Calculated properties

Within HISS, Ti3IrRh2 (101) (P4/mmm, tetragonal) (8.4-Å-thick slab) is found to have a work function of 3.6 eV.

A (010) film of InBi (about 8 Å thick (on the ordered crystal's own axes)) was studied in TASK (remark: doubtful: the run may have ended in a false, metastable or unconverged electronic or spin state), where its work function equals 4.0 eV.

Within HSE06, the (11-20) surface of HfTaB4 (P6/mmm) (4.7 Å film) is found to have a work function of 4.8 eV.

Cu8Ge (100) (I4/mmm, tetragonal) (15.3-Å-thick slab) was studied in HSE12s (remark: doubtful), where its work function equals 4.1 eV.

Within HISS+SOC, Y2Sb (100) (P4/nmm, tetragonal) (11.0-Å-thick slab) is found to have a work function of 3.3 eV.

A (100) surface slab of WRh2Co (thickness ≈ 8 Å, indexed as {0001} in the underlying hexagonal cell, Mo substituted for the outermost Co) was studied in PBEsol, where its work function equals 5.3 eV.

Sc2In2S (11-20) (R-3m, rhombohedral) (3.5-Å-thick slab) was studied in HSE06, where its work function equals 3.7 eV.

Within TM, CuAlGe (110) (F-43m, cubic) (8.1-Å-thick slab) is found to have a work function of 4.5 eV.

Fe2PtAl3 (110) (P4/mmm, tetragonal) (8.2-Å-thick slab) was studied in r2SCAN (remark: doubtful), where its work function equals 4.8 eV.

A (11-20) surface slab of SrCaRhGa (film thickness ~11 Å, plane indexed on the ordered lattice, Sn replacing the outermost Ga atoms) was studied in HSE06 (remark: doubtful: this k-mesh is coarse for a metal), where its work function equals 3.4 eV.

ScAgSn (11-20) (P-6m2, hexagonal) (9.3-Å-thick slab) was studied in WC, where its work function equals 4.3 eV.

Within MGGAC, Zr3Ta2AlC2 (11-20) (P3m1, trigonal) (7.9-Å-thick slab) is found to have a work function of 3.3 eV.

Mg3Ga (0001) (R-3m, rhombohedral) (9.9-Å-thick slab) was studied in HSE06 (remark: doubtful: the k-mesh, or the interpolation on it, may be too coarse), where its work function equals 3.7 eV.

Co2Ni (100) (I4/mmm, tetragonal) (4.9-Å-thick slab) was studied in PBEsol, where its work function equals 4.6 eV.

Sr3RhIn3Sn2 (10-10) (P-62m, hexagonal) (13.3-Å-thick slab) was studied in PBEsol, where its work function equals 3.1 eV.

SrZrPd2 (110) (P4/mmm, tetragonal) (9.6-Å-thick slab) was studied in r2SCAN+SOC, where its work function equals 2.9 eV.

TiCo2Al (100) (Imm2, orthorhombic) (4.6-Å-thick slab) was studied in PBEsol, where its work function equals 4.2 eV.

Within r2SCAN+rVV10, Sc4Co2Cu (10-11) (R-3m, rhombohedral) (11.2-Å-thick slab) is found to have a work function of 3.1 eV.

The (110) surface of Hf2Zr2NbN5 (I4mm) (9.0 Å film) was studied in r2SCAN+SOC, where its work function equals 2.2 eV.

VRh (100) (Cmmm, orthorhombic) (11.5-Å-thick slab) was studied in vdW-DF, where its work function equals 4.2 eV.

Ti3GaN (100) (P4/mbm, tetragonal) (5.7-Å-thick slab) was studied in r2SCAN+SOC, where its work function equals 2.8 eV.

A (001) film of Ti3Ni (about 8 Å thick, with Fe for the outermost Ni) was studied in PBEsol, where its work function equals 4.2 eV.

Within HSE06, a (010) film of AgIn5 (about 13 Å thick, with Pb for the outermost In) is found to have a work function of 3.6 eV.

Within r2SCAN+rVV10, the (100) surface of Pt3Si (Pnma) (13.8 Å film) is found to have a work function of 5.1 eV.

Within SOGGA, Ca5Au4Ge (101) (P4/mmm, tetragonal) (10.4-Å-thick slab) is found to have a work function of 3.3 eV.

MgPd2Ag6 (001) (C2/m, monoclinic) (12.0-Å-thick slab) was studied in r2SCAN, where its work function equals 4.4 eV.

Within PBEsol, a (001) film of Ca4PtAu (about 11 Å thick (on the ordered crystal's own axes), with Cd for the outermost Ca) is found to have a work function of 3.1 eV.

An isolated sheet of NbW4S8Se2 (Cm, monoclinic) (1 ML) was studied in LDA, where its work function equals 5.9 eV.

La2SbO2 (101) (I4/mmm, tetragonal) (7.7-Å-thick slab) was studied in vdW-DF-cx (remark: doubtful: the cells may differ in a second way, such as a distortion that only some of them made, so their differences needn't come from the stated change), where its work function equals 1.4 eV.

An isolated sheet of Zr2TiSe3Te3 (Cm, monoclinic) (1 ML) was studied in r2SCAN+D3(BJ)+SOC, where its work function equals 5.0 eV.

Vanadium at the Mo position in a sheet of MoTe2 (1/12 substitution) was studied in PBEsol, where its work function equals 4.9 eV.

Within HSEsol, P at the S position (P_S) (site 1 of 3) in a sheet of FeNb2S6 (1/18 substitution) (remark: doubtful: this k-mesh is coarse for a metal) is found to have a work function of 5.7 eV.